DFT results

tetragonal Mg2Hf4TiNbN8 (I4/mmm) / r²SCAN / formation energy: -1.71 eV per atom
orthorhombic TaWTcC2N (Pmm2) / r²SCAN / formation energy: -0.46 eV per atom
tetragonal Ti3Tc2Cd (P4/mmm) / r²SCAN / formation energy: -0.42 eV per atom
cubic Sr3Mg3Sb4 (I-43d) / r²SCAN / formation energy: -0.76 eV per atom
LiMgMnIn12Ga2As16 (Fmm2) / r2SCAN+rVV10 / formation energy: -0.38 eV per atom
rhombohedral TlSmSe2 (R-3m) / r²SCAN / formation energy: -1.61 eV per atom
RbH (Pm-3m) / r2SCAN+rVV10 / formation energy: -0.26 eV per atom [measured: RbH (rock-salt, Fm-3m): formation enthalpy = -12 kcal/mol (298 K)]
PbGa3Te3I2 (P3m1) / r2SCAN+rVV10 / formation energy: -0.49 eV per atom
trigonal CsNaMg8Sb2Te6 (P-3m1) / optB86b-vdW / formation energy: -0.77 eV per atom
orthorhombic MnTh2N3 (Immm) / r²SCAN / formation energy: -1.56 eV per atom
triclinic ScSiTe3 (P-1) / r2SCAN+rVV10 / formation energy: -0.80 eV per atom
orthorhombic aluminum oxyfluoride (Pmn2_1) / r²SCAN / formation energy: -3.47 eV per atom
triclinic Sc23SnSe24S24 (P1) / r²SCAN / formation energy: -1.64 eV per atom
orthorhombic Cs2SnWN4 (Imm2) / r2SCAN+rVV10 / formation energy: -0.17 eV per atom
trigonal Zr5Cd2PbB8 (P3m1) / r²SCAN / formation energy: -0.79 eV per atom
orthorhombic Ho5Pt4 (Pnma) / r²SCAN / formation energy: -1.30 eV per atom